Simulation summary

Crystal, Symmetry, Theory, Density of states within about 0.4 eV of the Fermi level [states/eV per atom]
tetragonal Cr2C, "I4/mcm, No. 140", TPSS, 0.864